Q: What does PBEsol give for bismuth vanadium chloride (BiVCl6) in #148 (+2% uniaxial strain along [0001], other dimensions held)?
A: The magnetic moment is 0.25 μB/atom.

Task: estimate the PBEsol+SOC result for TaIr2In intermetallic in #123 (on the lattice of TaCo2In).
Answer: density of states within about 0.2 eV of the Fermi level 1.076 states/eV per atom

Q: What does HSE03 give for zirconium niobium chromium nitride (Zr2Nb3CrN6) in #156 (spins ferromagnetic)?
A: The magnetic moment is 0.16 μB/atom.

Q: What does PET-MAD-S 1.6 (machine-learned potential) give for cesium rhodium fluoride (Cs3RhF6) in #148?
A: The elastic Debye temperature is 167.0 K.

Q: What does r2SCAN give for NbW4CrN6 in P-6m2 (spins alternating (0001) planes)?
A: The computed band gap is 0.00 eV.

Q: What does r2SCAN give for yttrium germanide (YGe3) in #63 (+1% biaxial strain in the (100) plane)?
A: The density of states within about 0.2 eV of the Fermi level is 0.291 states/eV per atom, the energy relative to the unstrained cell is 2.027 meV/atom and the mean in-plane stress, positive in tension is 1.579 GPa.

Q: What does revTPSS give for titanium tantalum vanadium carbide (TiTa2VC3) in #160?
A: The computed band gap is 0.00 eV.

Task: estimate the MS0 result for Co2Ga3 in P-3m1 (+2% uniaxial strain along [0001], other dimensions held).
Answer: density of states within about 0.2 eV of the Fermi level 0.835 states/eV per atom

Q: What does PBEsol give for CdSr2GeN in #11 (-1% biaxial strain in the (001) plane)?
A: The volume is 23.9 Å³/atom.

Q: What does PBEsol give for FeCoPd4Cu10 intermetallic in #12?
A: The volume is 12.3 Å³/atom.

Q: What does r2SCAN give for NiTa3Nb2Ru6 intermetallic in #99?
A: The bulk modulus is 248 GPa.

Q: What does BEEF-vdW give for Fe2S3N in C2/m (C2/m order with 0% unlike pairs) (remark: doubtful: it includes the strain energy of another functional's geometry)?
A: The energy relative to the Pm order is -7.665 meV/atom.